Calculated properties

SevenNet-l3i5 (machine-learned potential) run on strontium palladium fluoride (SrPdF6) [R-3], S dopant on a F site (SF), 1 in 24 finished: substitution energy E_sub = 2.95 eV
r²SCAN run on Sn2Cd3SeTe4 [I4/mmm] finished: V/N = 28.8 Å³ per atom
HSE run on intermetallic YCoAl2, (001) surface slab, about 14 Å thick, with Si for the outermost Al finished: work function φ = 4.34 eV
HSE run on Hf5Zn [Cmmm], Zr substituting for Hf (site 1 of 3), 1 in 30 finished: density of states N(E) averaged over approximately E_F ± 0.4 eV = 0.760 states/eV per atom
N12 run on intermetallic VNi14Ga [P4/mmm], neutral Ni-site vacancy (v_Ni) (site 3 of 5), 32-atom cell, from the pure elements (remark: doubtful: it includes the strain energy of another functional's geometry) finished: ΔE_f = 1.99 eV
r2SCAN+D3(BJ)-ATM+SOC run on As3Ge2Mg2P [C2], In dopant on a Ge site (InGe), 1 in 8 (remark: doubtful: it includes the strain energy of another functional's geometry) finished: substitution energy E_sub = 0.44 eV
r2SCAN+SOC run on barium vanadium phosphide (BaV2P2) [I4/mmm], C dopant on a P site (C_P), 1 in 10 finished: density of states N(E) averaged over approximately E_F ± 0.4 eV = 0.636 states/eV per atom
r2SCAN+D3(BJ) run on hafnium zirconium titanium telluride (HfZrTi2Te8) [C2/m] finished: crystallographic density D_x = 6.648 g/cm3, nearest-neighbor distance averaged over all atoms = 2.804 angstrom, unit cell dimension a = 13.27 angstrom, unit cell dimension b = 7.760 angstrom, lattice parameter c = 9.445 angstrom, conventional unit-cell parameter β = 134.6 degrees
GGA-PBEsol run on Y6In2CO [Fm-3m], N substituting for O, 1 in 4 finished: substitution energy E_sub = 2.38 eV
r2SCAN+SOC run on Heusler MgPd2Sb finished: ΔH_f = -0.59 eV atom⁻¹
r²SCAN run on Na2TlBiI6 [R3], neutral Na vacancy (site 2 of 2), 30-atom cell, from the pure elements finished: ΔE_f = 3.55 eV
r²SCAN run on HfS2 (hafnium disulfide), Nb dopant on a Hf site (NbHf) in a sheet, 1 in 16 finished: unit cell dimension a = 3.638 angstrom, height difference Δz between the highest and lowest atoms = 2.875 angstrom, mean dopant–neighbour distance over the 6 closest atoms = 2.510 angstrom, relative variation of the area per atom = -0.631 %
HSE run on zirconium rhodium germanide (ZrRh6Ge4) [P-6m2] finished: density of states N(E) averaged over approximately E_F ± 0.4 eV = 0.311 states/eV per atom
GGA-PBEsol run on bismuth tantalum oxide (Bi3TaO7) [C2221], Ti dopant on a Ta site (TiTa), 1 in 4 finished: calculated widest band gap in the vicinity of the Fermi level = 2.229 eV, calculated HOMO-LUMO energy gap ΔE_HL = 0.000 eV
HSE run on intermetallic SrCa4Mg, (110) surface slab, about 8 Å thick (on the ordered crystal's own axes), with Ba for the outermost Ca finished: density of states N(E) averaged over approximately E_F ± 0.2 eV = 1.102 states/eV per atom
GGA-PBEsol run on intermetallic Ca2PdZn7 [P-4m2], neutral Zn-site vacancy (VZn) (site 5 of 5), 30-atom cell finished: density of states N(E) averaged over approximately E_F ± 0.4 eV = 0.402 states/eV per atom
LDA run on calcium tin sulfide (CaSnS2) [P4/nmm], Pb dopant on a Sn site (PbSn), 1 in 8 (remark: doubtful: it includes the strain energy of another functional's geometry) finished: substitution energy E_sub = -0.17 eV
rev-vdW-DF2 run on intermetallic TiAu2Zn2(001) slab [Cmcm], 6.5 Å film finished: work function φ = 4.61 eV
GGA-PBEsol run on intermetallic AgCuAu2Sn2(001) slab [Immm], 6.8 Å film (remark: doubtful) finished: density of states N(E) averaged over approximately E_F ± 0.2 eV = 0.411 states/eV per atom
PBEsol+D3 run on Ag2ZnIn2S5 [Cm] (remark: doubtful: it includes the strain energy of another functional's geometry) finished: ΔH_f = -0.56 eV atom⁻¹
r²SCAN run on Rb2Cu2ZrS4 [C2/m], (010) surface, 7.6 Å film finished: nearest-neighbor distance averaged over all atoms = 2.494 angstrom, film thickness measured between the outermost atomic centers = 6.458 angstrom, minimum interatomic distance = 2.212 angstrom
GGA-PBEsol run on intermetallic PdAuSnBi [P3m1] finished: V/N = 22.4 Å³ per atom
RS-DDH run on LaScB2O6 [R-3], Y substituting for Sc, 1 in 4 finished: calculated widest band gap in the vicinity of the Fermi level = 7.665 eV, calculated HOMO-LUMO energy gap ΔE_HL = 7.665 eV
rev-vdW-DF2 run on LuScS2Br2 [Pmm2], sheet, 2 layers (remark: doubtful) finished: VBM depth below vacuum = 6.86 eV
GGA-PBEsol run on lanthanum cobalt germanide (La3Co2Ge4) [C2/m] finished: ΔH_f = -0.72 eV atom⁻¹
GGA-PBEsol run on Au2BrI, Zn dopant on an Au site (ZnAu) in a sheet, 12.5% Zn (remark: doubtful) finished: work function φ = 4.28 eV
HSE run on intermetallic Zr2TiIr2In3 [Amm2] finished: density of states N(E) averaged over approximately E_F ± 0.2 eV = 0.199 states/eV per atom
HSE run on intermetallic MgSc2Zn [P4mm] (remark: doubtful: it includes the strain energy of another functional's geometry) finished: ΔH_f = -0.14 eV atom⁻¹
HSE run on intermetallic Rh3Sn(10-10) slab [P63/mmc], 4.8 Å film finished: work function φ = 4.64 eV
r²SCAN run on magnesium cadmium sulfide (Mg2Cd3S5) [Imm2], neutral Cd-site vacancy (VCd) (site 1 of 2), 30-atom cell finished: calculated widest band gap in the vicinity of the Fermi level = 2.053 eV, calculated HOMO-LUMO energy gap ΔE_HL = 0.000 eV
HSE run on MgSiTe4Tl2 [I-42m], neutral Te-site vacancy (VTe), 32-atom cell, from the pure elements (remark: doubtful: it includes the strain energy of another functional's geometry) finished: ΔE_f = 1.94 eV
r²SCAN run on strontium molybdenum fluoride (SrMoF6) [Fm-3m], (001) surface plane, 13.0 Å film (remark: doubtful: the run may have ended in a false, metastable or unconverged electronic or spin state) finished: surface energy σ = 0.20 J/m^2